Calculated properties

When GaAs/In0.375Al0.625P on GaAs(110) is calculated with HSE06 with spin–orbit coupling, the CBM of In0.375Al0.625P relative to GaAs is 0.092 eV, the VBM of GaAs relative to In0.375Al0.625P is 0.796 eV, the theoretical band gap of GaAs is 1.304 eV and the theoretical band gap of In0.375Al0.625P is 2.192 eV.
We ran HSE06 with spin–orbit coupling on the InxAl1−xP (x = 0.75)/InxGa1−xAs (x = 0.25) heterojunction (substrate: GaAs(001)) and found that its CBM of In0.25Ga0.75As relative to In0.75Al0.25P is -0.440 eV, its VBM of In0.75Al0.25P relative to In0.25Ga0.75As is -0.612 eV, its theoretical band gap of In0.75Al0.25P is 2.002 eV and its theoretical band gap of In0.25Ga0.75As is 0.950 eV.
When the InAs1−xSbx (x = 0.0625)/AlAs1−xSbx (x = 0.875) heterojunction (substrate: InAs(001)) is calculated with HSE06 with spin–orbit coupling, the CBM of AlAs0.125Sb0.875 relative to InAs0.9375Sb0.0625 is 1.350 eV, the VBM of InAs0.9375Sb0.0625 relative to AlAs0.125Sb0.875 is -0.065 eV, the theoretical band gap of InAs0.9375Sb0.0625 is 0.212 eV and the theoretical band gap of AlAs0.125Sb0.875 is 1.497 eV.
We ran HSE06 with spin–orbit coupling on the InxAl1−xAs (x = 0.1875)/In0.9375Ga0.0625As0.625P0.375 heterojunction (substrate: InP(001)) and found that its CBM of In0.9375Ga0.0625As0.625P0.375 relative to In0.1875Al0.8125As is -0.776 eV, its VBM of In0.1875Al0.8125As relative to In0.9375Ga0.0625As0.625P0.375 is -0.258 eV, its theoretical band gap of In0.1875Al0.8125As is 1.753 eV and its theoretical band gap of In0.9375Ga0.0625As0.625P0.375 is 0.719 eV.
We ran HSE06 with spin–orbit coupling on Zn0.6875Cd0.3125Se/Hg0.4375Zn0.5625S on GaAs(001) and found that its CBM of Hg0.4375Zn0.5625S relative to Zn0.6875Cd0.3125Se is -0.570 eV, its VBM of Zn0.6875Cd0.3125Se relative to Hg0.4375Zn0.5625S is 0.395 eV, its theoretical band gap of Zn0.6875Cd0.3125Se is 1.890 eV and its theoretical band gap of Hg0.4375Zn0.5625S is 1.714 eV.
We ran HSE06 with spin–orbit coupling on In0.1875Ga0.8125As0.9375Sb0.0625/MgS0.6875Se0.3125 on MgS0.6875Se0.3125(110) (remark: this method failed a lab check: barrier for electrons) and found that its CBM of MgS0.6875Se0.3125 relative to In0.1875Ga0.8125As0.9375Sb0.0625 is 0.759 eV.
We ran HSE06 with spin–orbit coupling on the In0.625Ga0.375As0.875P0.125/InAs1−xPx (x = 0.75) heterojunction (substrate: InP(001)) and found that its CBM of InAs0.25P0.75 relative to In0.625Ga0.375As0.875P0.125 is 0.202 eV, its VBM of In0.625Ga0.375As0.875P0.125 relative to InAs0.25P0.75 is 0.232 eV, its theoretical band gap of In0.625Ga0.375As0.875P0.125 is 0.659 eV and its theoretical band gap of InAs0.25P0.75 is 1.094 eV.
We ran HSE06 with spin–orbit coupling on the InAs1−xPx (x = 0.9375)/InAs1−xPx (x = 0.8125) heterojunction (substrate: AlAs0.5Sb0.5(001)) and found that its CBM of InAs0.1875P0.8125 relative to InAs0.0625P0.9375 is -0.057 eV, its VBM of InAs0.0625P0.9375 relative to InAs0.1875P0.8125 is -0.063 eV, its theoretical band gap of InAs0.0625P0.9375 is 1.279 eV and its theoretical band gap of InAs0.1875P0.8125 is 1.159 eV.
We ran HSE06 with spin–orbit coupling on GaAs0.6875P0.3125/In0.25Ga0.75As0.5625P0.4375 on GaAs(001) and found that its CBM of In0.25Ga0.75As0.5625P0.4375 relative to GaAs0.6875P0.3125 is -0.148 eV, its VBM of GaAs0.6875P0.3125 relative to In0.25Ga0.75As0.5625P0.4375 is 0.069 eV, its theoretical band gap of GaAs0.6875P0.3125 is 1.550 eV and its theoretical band gap of In0.25Ga0.75As0.5625P0.4375 is 1.470 eV.
When the Ba0.5Sr0.5Hf0.25Ge0.75O3/LaxBi1−xScO3 (x = 0.5) heterojunction (substrate: La0.5Bi0.5ScO3(001)) is calculated with a dielectric-dependent hybrid with spin–orbit coupling (remark: this method failed a lab check: barrier for electrons), the CBM of La0.5Bi0.5ScO3 relative to Ba0.5Sr0.5Hf0.25Ge0.75O3 is 1.143 eV.
When the β-(AlxGa1−x)2O3 (x = 0.625)/β-Al1.25In0.25Ga0.5O3 heterojunction (substrate: β-Al1.25In0.25Ga0.5O3(010)) is calculated with a dielectric-dependent hybrid with spin–orbit coupling, the CBM of β-Al1.25In0.25Ga0.5O3 relative to β-Al1.25Ga0.75O3 is -0.587 eV, the theoretical band gap of β-Al1.25Ga0.75O3 is 6.545 eV and the theoretical band gap of β-Al1.25In0.25Ga0.5O3 is 6.031 eV.
When the GaAs/GaP1−xSbx (x = 0.125) heterojunction (substrate: GaAs(001)) is calculated with HSE06 with spin–orbit coupling, the CBM of GaP0.875Sb0.125 relative to GaAs is 0.139 eV, the VBM of GaAs relative to GaP0.875Sb0.125 is 0.059 eV, the theoretical band gap of GaAs is 1.304 eV and the theoretical band gap of GaP0.875Sb0.125 is 1.502 eV.
When the InxGa1−xAs (x = 0.5625)/GaAs1−xSbx (x = 0.3125) heterojunction (substrate: InP(001)) is calculated with HSE06 with spin–orbit coupling, the CBM of GaAs0.6875Sb0.3125 relative to In0.5625Ga0.4375As is 0.339 eV, the VBM of In0.5625Ga0.4375As relative to GaAs0.6875Sb0.3125 is -0.312 eV, the theoretical band gap of In0.5625Ga0.4375As is 0.601 eV and the theoretical band gap of GaAs0.6875Sb0.3125 is 0.628 eV.
When Sr0.5Pb0.5Hf0.25Ti0.75O3/CaHfO3 on CaHfO3(001) is calculated with a dielectric-dependent hybrid with spin–orbit coupling (remark: this method failed a lab check: barrier for electrons), the CBM of CaHfO3 relative to Sr0.5Pb0.5Hf0.25Ti0.75O3 is 2.665 eV.
When In0.0625Al0.4375Ga0.5N/In0.1875Ga0.8125N on GaN(10−10) is calculated with HSE06 with spin–orbit coupling, the CBM of In0.1875Ga0.8125N relative to In0.0625Al0.4375Ga0.5N is -0.758 eV, the theoretical band gap of In0.0625Al0.4375Ga0.5N is 3.730 eV and the theoretical band gap of In0.1875Ga0.8125N is 2.484 eV.
When the In0.125Al0.875As0.3125P0.6875/In0.5Al0.1875Ga0.3125P heterojunction (substrate: GaAs(001)) is calculated with HSE06 with spin–orbit coupling, the CBM of In0.5Al0.1875Ga0.3125P relative to In0.125Al0.875As0.3125P0.6875 is 0.329 eV, the VBM of In0.125Al0.875As0.3125P0.6875 relative to In0.5Al0.1875Ga0.3125P is -0.128 eV, the theoretical band gap of In0.125Al0.875As0.3125P0.6875 is 1.959 eV and the theoretical band gap of In0.5Al0.1875Ga0.3125P is 2.160 eV.
We ran HSE06 with spin–orbit coupling on the GaN/In0.1875Al0.0625Ga0.75N heterojunction (substrate: ZnO(0001)) and found that its CBM of In0.1875Al0.0625Ga0.75N relative to GaN is -0.350 eV, its theoretical band gap of GaN is 3.036 eV and its theoretical band gap of In0.1875Al0.0625Ga0.75N is 2.619 eV.
We ran HSE06 with spin–orbit coupling on the InxAl1−xAs (x = 0.75)/InxGa1−xAs (x = 0.5) heterojunction (substrate: In0.75Al0.25As(001)) and found that its CBM of In0.5Ga0.5As relative to In0.75Al0.25As is -0.191 eV, its VBM of In0.75Al0.25As relative to In0.5Ga0.5As is -0.201 eV, its theoretical band gap of In0.75Al0.25As is 0.851 eV and its theoretical band gap of In0.5Ga0.5As is 0.459 eV.
When the PbSnO3/La0.5Bi0.5Al0.75Sc0.25O3 heterojunction (substrate: GdScO3(001)) is calculated with a dielectric-dependent hybrid with spin–orbit coupling (remark: this method failed a lab check: barrier for electrons), the CBM of La0.5Bi0.5Al0.75Sc0.25O3 relative to PbSnO3 is 0.968 eV.
When the AlAs/In0.25Al0.125Ga0.625P heterojunction (substrate: AlAs0.8125P0.1875(001)) is calculated with HSE06 with spin–orbit coupling, the CBM of In0.25Al0.125Ga0.625P relative to AlAs is 0.134 eV, the VBM of AlAs relative to In0.25Al0.125Ga0.625P is -0.055 eV, the theoretical band gap of AlAs is 1.936 eV and the theoretical band gap of In0.25Al0.125Ga0.625P is 2.015 eV.
We ran HSE06 with spin–orbit coupling on GaAs0.6875Sb0.3125/Al0.6875Ga0.3125As0.625Sb0.375 on InP(001) and found that its CBM of Al0.6875Ga0.3125As0.625Sb0.375 relative to GaAs0.6875Sb0.3125 is 0.591 eV, its VBM of GaAs0.6875Sb0.3125 relative to Al0.6875Ga0.3125As0.625Sb0.375 is 0.304 eV, its theoretical band gap of GaAs0.6875Sb0.3125 is 0.628 eV and its theoretical band gap of Al0.6875Ga0.3125As0.625Sb0.375 is 1.522 eV.
When the In0.5Al0.1875Ga0.3125As0.375P0.625/InP heterojunction (substrate: InP(001)) is calculated with HSE06 with spin–orbit coupling, the CBM of InP relative to In0.5Al0.1875Ga0.3125As0.375P0.625 is -0.158 eV, the VBM of In0.5Al0.1875Ga0.3125As0.375P0.625 relative to InP is 0.186 eV, the theoretical band gap of In0.5Al0.1875Ga0.3125As0.375P0.625 is 1.356 eV and the theoretical band gap of InP is 1.384 eV.
We ran a dielectric-dependent hybrid with spin–orbit coupling on the SrxPb1−xSnO3 (x = 0.5)/BaxPb1−xSnO3 (x = 0.5) heterojunction (substrate: KTaO3(001)) (remark: this method failed a lab check: barrier for electrons) and found that its CBM of Ba0.5Pb0.5SnO3 relative to Sr0.5Pb0.5SnO3 is -0.585 eV.
When the AlAs/AlxGa1−xAs (x = 0.5625) heterojunction (substrate: GaAs(110)) is calculated with HSE06 with spin–orbit coupling, the CBM of Al0.5625Ga0.4375As relative to AlAs is 0.226 eV, the VBM of AlAs relative to Al0.5625Ga0.4375As is -0.252 eV, the theoretical band gap of AlAs is 1.969 eV and the theoretical band gap of Al0.5625Ga0.4375As is 1.943 eV.
When In0.625Ga0.375As/In0.8125Al0.1875As0.3125P0.6875 on InP(001) is calculated with HSE06 with spin–orbit coupling, the CBM of In0.8125Al0.1875As0.3125P0.6875 relative to In0.625Ga0.375As is 0.475 eV, the VBM of In0.625Ga0.375As relative to In0.8125Al0.1875As0.3125P0.6875 is 0.402 eV, the theoretical band gap of In0.625Ga0.375As is 0.536 eV and the theoretical band gap of In0.8125Al0.1875As0.3125P0.6875 is 1.413 eV.
We ran HSE06 with spin–orbit coupling on the Ge/In0.25Al0.75As0.375P0.625 heterojunction (substrate: Ge(110)) (remark: this method failed a lab check: barrier for electrons) and found that its CBM of In0.25Al0.75As0.375P0.625 relative to Ge is 0.007 eV.
We ran HSE06 with spin–orbit coupling on the Si1−xGex (x = 0.53125)/Si1−xSnx (x = 0.03125) heterojunction (substrate: Si0.5Ge0.5(001)) and found that its CBM of Si0.96875Sn0.03125 relative to Si0.46875Ge0.53125 is -0.397 eV, its VBM of Si0.46875Ge0.53125 relative to Si0.96875Sn0.03125 is 0.256 eV, its theoretical band gap of Si0.46875Ge0.53125 is 0.965 eV and its theoretical band gap of Si0.96875Sn0.03125 is 0.824 eV.
We ran HSE06 with spin–orbit coupling on the Si/Si1−xGex (x = 0.53125) heterojunction (substrate: Si0.75Ge0.25(001)) and found that its CBM of Si0.46875Ge0.53125 relative to Si is 0.344 eV, its VBM of Si relative to Si0.46875Ge0.53125 is -0.426 eV, its theoretical band gap of Si is 0.961 eV and its theoretical band gap of Si0.46875Ge0.53125 is 0.879 eV.
We ran a dielectric-dependent hybrid with spin–orbit coupling on the LaInxY1−xO3 (x = 0.75)/PbHfxTi1−xO3 (x = 0.75) heterojunction (substrate: PbHf0.75Ti0.25O3(001)) (remark: this method failed a lab check: barrier for electrons) and found that its CBM of PbHf0.75Ti0.25O3 relative to LaIn0.75Y0.25O3 is -1.398 eV.
When the ZnS1−xSex (x = 0.6875)/MgS heterojunction (substrate: GaAs(001)) is calculated with HSE06 with spin–orbit coupling, the CBM of MgS relative to ZnS0.3125Se0.6875 is 0.557 eV, the VBM of ZnS0.3125Se0.6875 relative to MgS is 1.523 eV, the theoretical band gap of ZnS0.3125Se0.6875 is 2.455 eV and the theoretical band gap of MgS is 4.534 eV.
We ran HSE06 with spin–orbit coupling on Hg0.5625Zn0.4375Se/Hg0.1875Mg0.8125Se on Hg0.1875Mg0.8125Se(110) and found that its CBM of Hg0.1875Mg0.8125Se relative to Hg0.5625Zn0.4375Se is 1.032 eV, its VBM of Hg0.5625Zn0.4375Se relative to Hg0.1875Mg0.8125Se is 0.783 eV, its theoretical band gap of Hg0.5625Zn0.4375Se is 0.650 eV and its theoretical band gap of Hg0.1875Mg0.8125Se is 2.465 eV.
We ran HSE06 with spin–orbit coupling on the ZnS1−xSex (x = 0.125)/ZnS heterojunction (substrate: Zn0.9375Cd0.0625S(110)) and found that its CBM of ZnS relative to ZnS0.875Se0.125 is 0.003 eV, its VBM of ZnS0.875Se0.125 relative to ZnS is 0.145 eV, its theoretical band gap of ZnS0.875Se0.125 is 3.178 eV and its theoretical band gap of ZnS is 3.326 eV.